Compound; System; Functional; Remark; Result
third transition state in the aqueous cleavage of the Ge-O bond of GeCl(OH)2-OGeH3 (a cluster model of GeO2) by water; "3 further explicit waters, in pure water, associative path; at this point: H transfer"; ωB97M-V/SMD//B3LYP-D4; -; "Ge–O(leaving group) Wiberg bond index 0.56; IAO charge on the central Ge atom 1.63 e; IAO atomic charge on the departing O atom -0.84 e"
methylated amorphous SiO2 (a model of SiOCH), with 2.8 Si-CH3 and 1.4 OH per nm², carrying the product of O-H* + Ru(PhEt)(Et-chd) → O-Ru(PhEt)(Et-chd·H)*; reaction Ru(PhEt)(Et-chd·H)* + H2 → RuH(PhEt)* + Et-chd·H2, 1.45 nm² cell, gas at 10 Pa; transition-state theory on HSE06-D3(BJ)//r2SCAN+rVV10; "not checked against measurements; a higher saddle may lie on the way; a lower path may exist; an unconfirmed saddle; its electronic state is in doubt; one patch of a glass that a learned potential made; the slab may have a lower form; with estimated vibrations"; log k (base 10, k in s⁻¹) for the surface reaction from the adsorbed state at 250 °C -3.1